Simulation summary

With PBE, we obtain for niobium nitride (I41md, no. 109) (under biaxial strain of -2.25% in the (001) plane, other dimensions fixed) a nearest-neighbor distance averaged over all atoms of 2.185 Å, a shortest N–X distance (X in the first shell) of 2.185 Å and a first-shell N bond distance (max.) of 2.240 Å.

Calculations on ordered SnS0.5Se0.5 (Pmn21, no. 31) (under biaxial strain of +3% in the (010) plane, other dimensions fixed) with rev-vdW-DF2 yield a nearest-neighbor distance averaged over all atoms of 2.712 Å, a shortest S–X distance (X in the first shell) of 2.638 Å and a first-shell S bond distance (max.) of 2.733 Å.

Calculations on ordered KBr0.5I0.5 (P4/mmm, no. 123) ([100], [001] shear strain component = +6.75%) with PBE yield a nearest-neighbor distance averaged over all atoms of 3.510 Å, a shortest I–X distance (X in the first shell) of 3.648 Å and a first-shell I bond distance (max.) of 3.734 Å.

With PBEsol, we obtain for GeSi5 (Pm, no. 6) ([010], [001] shear strain component = +3.6%) a nearest-neighbor distance averaged over all atoms of 2.353 Å, a shortest Ge–X distance (X in the first shell) of 2.376 Å and a first-shell Ge bond distance (max.) of 2.398 Å.

With PBE, we obtain for Zn3As2 (P42/nmc) (on the lattice of Zn3P2) a nearest-neighbor distance averaged over all atoms of 2.411 Å and an avg. 1NN shell distance (As site) of 2.460 Å.

Calculations on platinum monobismuthide (P63/mmc, no. 194) (lattice parameters set to PtSn values) with r2SCAN yield a nearest-neighbor distance averaged over all atoms of 2.748 Å and a mean bond length between the Bi site and its 6 nearest neighbours of 2.755 Å.

With PBE, we obtain for CoAgAl (I4mm, no. 107) (uniaxially strained by +1.6% along [001], zero transverse strain) a nearest-neighbor distance averaged over all atoms of 2.528 Å, a shortest Al–X distance (X in the first shell) of 2.403 Å and a first-shell Al bond distance (max.) of 2.403 Å.

Calculations on ordered Hf0.25Ti0.75Si2 (Imm2, no. 44) ([001], [010] shear strain component = +3%) with PBE yield a nearest-neighbor distance averaged over all atoms of 2.508 Å, a shortest Hf–X distance (X in the first shell) of 2.657 Å and a first-shell Hf bond distance (max.) of 2.902 Å.

With PBEsol, we obtain for Pt6Si2Ge (P-6, no. 174) ([0001], [11-20] shear strain component = +3.6%) a nearest-neighbor distance averaged over all atoms of 2.455 Å, a shortest Ge–X distance (X in the first shell) of 2.421 Å and a first-shell Ge bond distance (max.) of 2.423 Å.

With PBE, we obtain for MnPdPtNi (Pmmm, no. 47) (lattice parameters set to MnCoPtNi values) a nearest-neighbor distance averaged over all atoms of 2.609 Å and a mean bond length between the Pd site and its 12 nearest neighbours of 2.616 Å.

Calculations on ordered Sn0.25Si0.25Ge0.5 (Pm, no. 6) (uniaxially strained by +2% along [001], zero transverse strain) with PBEsol yield a nearest-neighbor distance averaged over all atoms of 2.477 Å, a shortest Sn–X distance (X in the first shell) of 2.609 Å and a first-shell Sn bond distance (max.) of 2.669 Å.

With PBEsol, we obtain for ordered Mg0.75Hg0.25 (Pm-3m, no. 221) (lattice parameters set to Mg3In values) a nearest-neighbor distance averaged over all atoms of 3.148 Å and a mean bond length between the Hg site and its 12 nearest neighbours of 3.148 Å.

Calculations on PtNi7Ge2Si6 (Pm) (+2.4% biaxial strain in the (010) plane, other dimensions held) with PBEsol yield a nearest-neighbor distance averaged over all atoms of 2.325 Å, a shortest Si–X distance (X in the first shell) of 2.265 Å and a first-shell Si bond distance (max.) of 2.804 Å.

Calculations on LiFe6SnGe3 (R3m, no. 160) (under biaxial strain of -2.4% in the (0001) plane, other dimensions fixed) with PBEsol yield a nearest-neighbor distance averaged over all atoms of 2.410 Å, a shortest Fe–X distance (X in the first shell) of 2.390 Å and a first-shell Fe bond distance (max.) of 3.060 Å.

With PBE, we obtain for Ta2SbAsS10 (Pm) (at 10 GPa) (remark: doubtful: the result may have an error that comes from the set-up or the analysis) a nearest-neighbor distance averaged over all atoms of 2.347 Å and an avg. 1NN shell distance (S site) of 2.418 Å.

Calculations on Mo2TiS6 (C2/m) (on the lattice of Hf2TiS6) with rev-vdW-DF2 yield a nearest-neighbor distance averaged over all atoms of 2.442 Å and a mean bond length between the Mo site and its 6 nearest neighbours of 2.501 Å.